* hydroxylated monoclinic HfO2(-111), with 2.3 terminal OH, 2.3 bridging OH and 2.3 H2O per nm², Mo atom (bonded to 6 C) of intact adsorbed Mo(CO)6, coverage 0.76 per nm²: r²SCAN+rVV10 distance from Mo to its nearest bonded C neighbour 2.03 Å, largest bond length d(Mo–C) 2.06 Å, height above the topmost non-hydrogen atom of the adsorbate-free surface 3.1 Å